bare monoclinic ZrO2(-111), surface Zr atom (bonded to 6 O, and to Cl of the adsorbate; 1.3 Å below the adsorbate-free surface's top heavy atom; one of 2 alike) beside reacted SiH3Cl (split into SiH3 (on O) and Cl (on Zr)), coverage 0.75 per nm²
functional: r2SCAN ΔSCF on r2SCAN+rVV10 geometries
remark: its lab check passed, but had no case like this; other products may be lower; less sure for a transition metal in a compound
binding energy offset of the zirconium 3d5/2 photoemission peak from the substrate's own peak: 0.07 eV
Zr 3d5/2 CLS in the initial-state approximation, relative to the substrate peak: 0.05 eV
final-state (screening) contribution to the Zr 3d5/2 binding energy shift from the substrate line: 0.02 eV